{"formula": "MgY3Al2", "sg": "P4/mmm", "xc": "r²SCAN+rVV10", "remark": "doubtful: it includes the strain energy of another functional's geometry", "ΔEf [eV atom⁻¹]": -0.37}
{"formula": "La2Ir4GeSn3", "sg": "P-4m2", "xc": "PET-MAD-S 1.6 (machine-learned potential)", "incompressibility [GPa]": 122}
{"formula": "TiMoCN", "sg": "R3m", "xc": "r2SCAN", "volume [Å³ per atom]": 10.0}
{"formula": "LaCoAs", "sg": "I41md", "xc": "r²SCAN+rVV10", "volume [Å³ per atom]": 20.1}
{"formula": "Ag2InAsS4", "sg": "C2", "xc": "PET-MAD-S 1.6 (machine-learned potential)", "volume [Å³ per atom]": 24.6}
{"formula": "VBBiO", "sg": "P4/nmm", "xc": "r2SCAN", "mean density of states in a window of roughly ±0.2 eV centred on EF [states/eV per atom]": 0.341, "spin polarisation near the Fermi level [%]": 17.56, "highest spin magnetic moment among all atomic sites [μ_B]": 1.880}
{"formula": "SnC", "sg": "R3m", "xc": "HSE06", "density ρ [g/cm³]": 6.833, "nearest-neighbor distance averaged over all atoms [Å]": 2.176, "lattice parameter along the a axis [Å]": 3.554, "c lattice constant [Å]": 243.9, "⟨dNN⟩ (Sn site, 4-fold coordination) [Å]": 2.177}
{"formula": "Nb6Re7", "sg": "R-3m", "xc": "OFR2", "mean density of states in a window of roughly ±0.4 eV centred on EF [states/eV per atom]": 0.949}
{"formula": "Hf3Ru4Ge4", "sg": "Immm", "xc": "vdW-DF3-opt1", "mean density of states in a window of roughly ±0.4 eV centred on EF [states/eV per atom]": 0.655}
{"formula": "BaScPd2Sb2", "sg": "P-3m1", "xc": "HSE06", "theoretical E_gap [eV]": 0.00}
{"formula": "NiGa3", "sg": "P42/mnm", "xc": "PBEsol", "theoretical E_gap [eV]": 0.00}
{"formula": "ZrIrGa5", "sg": "P4/mmm", "xc": "PBEsol", "volume [Å³ per atom]": 16.9}
{"formula": "RbBiSTe", "sg": "R3m", "xc": "WC", "conduction-band effective mass [mₑ]": 0.16}
{"formula": "Ba2NiF6", "sg": "P-3m1", "xc": "r2SCAN", "volume [Å³ per atom]": 14.3}
{"formula": "Zr2GePTe2", "sg": "P-4m2", "xc": "rev-vdW-DF2", "ΔEf [eV atom⁻¹]": -0.91}
{"formula": "SrAg2SnS3Se", "sg": "P21", "xc": "evGW0@r²SCAN", "median optical transition energy [eV]": 6.029}